DFT results

1. hafnium–rhenium neutral-atom pair in isolation, lowest electronic state found, classical scattering by the repulsive part of the potential, by centre-of-mass energy: scalar-relativistic ωB97M-V (remark: not checked against measurements) momentum-transfer cross section (at 100 eV) 4.94 Å², momentum-transfer cross section (at 300 eV) 3.41 Å², momentum-transfer cross section (at 1000 eV) 2.10 Å², momentum-transfer cross section (at 3000 eV) 1.25 Å²
2. the gas-phase dissociative electron attachment e⁻ + AsHBr → AsH⁻ + Br: ωB97M-V//ωB97X-D3(BJ) (remark: not checked against measurements) thermochemical threshold energy at 0 K 1.50 eV
3. gaseous N2F2, name: difluorodiazene: ωB97X-D3(BJ) harmonic wavenumber (mode 1 of 6 in ascending order) 361 cm-1, harmonic wavenumber (mode 2 of 6 in ascending order) 580 cm-1, harmonic wavenumber (mode 3 of 6 in ascending order) 802 cm-1, harmonic wavenumber (mode 4 of 6 in ascending order) 994 cm-1, harmonic wavenumber (mode 5 of 6 in ascending order) 1015 cm-1, harmonic wavenumber (mode 6 of 6 in ascending order) 1684 cm-1
4. [GeF(OH)₅]²⁻ dissolved in water, octahedral, singlet: B3LYP-D4/C-PCM with no outer waters bond length from Ge to F 1.899 Å, shortest bond length from Ge to hydroxide 1.898 Å, longest bond length from Ge to hydroxide 1.920 Å
5. amorphous InGaZnO₄, In atom (bonded to 5 O at 2.05 to 2.20 Å), defect-free, quenched sample 5: LAK on r2SCAN geometries (remark: such values missed their lab check, which had only other elements; a learned potential made the glass) quadrupole coupling C_Q of ¹¹⁵In -100 MHz
6. fcc Rh(111) / Rh2Si-terminated MnP-type RhSi(101) junction, listed from the bottom up, matched at 12:3 surface cells, strained by up to 2.4%, close-packed rows parallel: r²SCAN (remark: this method missed its lab check; an idealized interface; it has moments that may be an artifact) work of adhesion (between the lower Rh and the upper RhSi) 3.69 J/m²
7. wurtzite Zn₀.₆₇Mg₀.₃₃O doped with La (8.33% of cation sites), charge-compensated by cation vacancies (4.17% of cation sites), stress-free, one quasi-random Zn26Mg16La4O48 cell, single domain: r²SCAN (remark: the same calculation in r2SCAN+rVV10 missed its lab check) piezoelectric constant d33 20.4 pm/V, piezoelectric constant d31 -8.9 pm/V, piezoelectric constant d15 -24.4 pm/V, piezoelectric constant d33,f of a clamped film (along c) 10.73 pm/V
8. monoclinic HfO2 (space group P21/c), Si on Hf's site next to interstitial H, charge +1, C1 symmetry, local vibrational mode: the 2nd highest of 6, a bend or wag of H across its bond to O: PBEsol at r2SCAN's lattice harmonic wavenumber 1091 cm-1
9. gaseous SnCl3(NMe2)⁻, doublet, anion of: trichloro(dimethylamido)tin: ωB97X-D3(BJ) largest Cl-Sn-N angle 97 degrees
10. *CH₃C(CH₃)NH₂ → *CH₃C(CH₂)NH₂ + *H over Rh(111): rev-vdW-DF2 C-H distance in the transition state (breaking bond) 1.45 Å, magnitude of the transition state's imaginary frequency (rigid slab) 851 cm-1, net Bader charge on the adsorbate in the transition state 0.05 e, zero-point correction to the forward barrier -0.15 eV
11. surface reaction H₂_ads + Cl_ads → HCl_ads + H_ads on Ir(111): rev-vdW-DF2 (remark: not checked against measurements) reaction energy (each species adsorbed separately) 0.22 eV
12. gaseous In(SiH3)2⁻, anion of: bis(silyl)indium: ωB97M-V//ωB97X-D3(BJ) ground-state spin multiplicity 1
13. gas-phase ligand-exchange reaction IrH(CO)₄ + AlCl₃ → IrCl(CO)₄ + AlHCl₂: ωB97X-D3(BJ) Ir-H distance (reacting bond in the first reactant) 1.62 Å, Ir-H Mayer bond order (reacting bond in the first reactant) 0.76, Hirshfeld charge on the Ir in the first reactant -0.02 e, Al-Cl distance (reacting bond in the second reactant) 2.07 Å, Al-Cl Mayer bond order (reacting bond in the second reactant) 1.27, Hirshfeld charge on the Al in the second reactant 0.54 e
14. a-SiO₂ with an OH site density of 4.1 sites/nm², reaction O-H* + Ru(EtCp)2 → O-Ru(EtCp)* + EtCpH (Ru(EtCp)2 = bis(ethylcyclopentadienyl)ruthenium) at a full inhibitor layer of (diethylamino)trimethylsilane (bound by SiMe3(NEt2) + H* → SiC3H9* + C4H11N; 2.8 per nm²), 1.45 nm² cell, gas at 10 Pa: transition-state theory on r2SCAN+rVV10 (remark: not checked against measurements; from a constrained structure, not a true saddle; one patch of a glass that a learned potential made; the final products' energy is unknown; the slab has a lower form; with estimated vibrations) log10 of the net rate per site in s⁻¹, ignoring competing reactions (150 °C) -62.9, log10 of the net rate per site in s⁻¹, ignoring competing reactions (250 °C) -51.5, log10 of the net rate per site in s⁻¹, ignoring competing reactions (350 °C) -43.8
15. Pd adatom on free-standing monolayer 2H-MoTe₂: rev-vdW-DF2 most stable charge with Fermi level in mid gap 0.00 e
16. cubic InP (space group F4̄3m), O at an interstitial site (Oᵢ): HSE (remark: a further charge may be stable; a lower state may be missing; this method missed its lab check) only stable charge 0.00 e
17. chlorine incorporated in place of oxygen in an amorphous oxide of In, Ga and Zn in the atomic ratio 3:2:1, at an O site originally bonded to Ga at 1.89 Å, Zn at 1.94 Å, In at 2.18 Å, In at 2.49 Å: HSE06 (relaxed in HSE06) (remark: a learned potential made the glass; not checked against measurements; one site in one model) transition level below conduction band (+1/-1) -1.25 eV
18. gaseous ZnCl(dmp), dmp: 3-dimethylaminopropyl: PBE0-D3(BJ) dipole moment 4.72 D, HOMO energy -6.77 eV, theoretical HOMO-LUMO gap 6.38 eV, zero-point energy 444.4 kJ/mol, standard entropy at 298 K 424 J/(mol K), harmonic wavenumber of the strongest infrared band 3002 cm-1
19. 4H-SiC (space group P6₃mc), O–B defect pair (OC–BC), in its lowest form at each charge: r²SCAN (remark: not checked against measurements) transition level above valence band (+1/0) 1.96 eV, pressure coefficient of the transition level's height above the valence band (+1/0) 15 meV/GPa, pressure coefficient of the transition level's depth below the conduction band (+1/0) -13 meV/GPa
20. a-In–Ga–Zn–O with cation ratio In:Ga:Zn = 1:1:2, Zn atom (bonded to 4 O; 3.47 Å from the defect) at an O vacancy (charge 0; the missing O was bonded to 1 In and 2 Zn; nearest metals In at 1.8 Å, Zn at 1.8 Å, Zn at 2.2 Å, Zn at 2.8 Å and In at 3.4 Å): r²SCAN (remark: such values missed their lab check; a learned potential made the glass) quadrupole coupling C_Q of ⁶⁷Zn 12.6 MHz, field-gradient asymmetry η 0.83
21. AuCd3 (space group P63cm), r2SCAN structure: r2SCAN + Boltzmann transport with a constant mean free path (remark: this method missed its lab check; the bands' parts of the mean Hall coefficient nearly cancel, so unequal scattering could change even its sign) ordinary weak-field Hall coefficient at 295 K (negative if electron-like) (field along a) 3.09 ×10⁻¹⁰ m³/C, ordinary weak-field Hall coefficient at 295 K (negative if electron-like) (field along c) -2.07 ×10⁻¹⁰ m³/C, ordinary weak-field Hall coefficient at 295 K (negative if electron-like) (averaged over directions) 1.37 ×10⁻¹⁰ m³/C
22. MoO₂Cl₂/NiSi(010), clean surface, Pnma setting (b shortest), coverage 0.89 per nm², intact: vdW-DF2 (remark: not checked against measurements; may include a relaxation of the slab itself; the thin slab distorts; the surface is metastable, as it has a lower form) adsorption energy (negative if bound) -1.83 eV
23. helium–lead neutral-atom pair in isolation, lowest electronic state found, the interaction energy over the bare nuclei's repulsion: scalar-relativistic r2SCAN (remark: not checked against measurements; lacks spin-orbit coupling, which matters here) screening function (1.2 Å apart) 0.00615, screening function (1.3 Å apart) 0.00443, screening function (1.4 Å apart) 0.00318, screening function (1.5 Å apart) 0.00228, screening function (1.6 Å apart) 0.00163, screening function (1.8 Å apart) 0.000816
24. reaction Ni(CH3CH(CH3)NC(CH3)NC(CH3)CH3)(iPr-amd)* → Ni(iPr-amd)* + CH3CH(CH3)NC(CH3)NC(CH3)CH3* on Ni-terminated δ-Ni2Si(100) (axes b < a < c), iPr-amd: N,N'-diisopropylacetamidinate: RPBE//rev-vdW-DF2 activation barrier from the adsorbed reactant 0.10 eV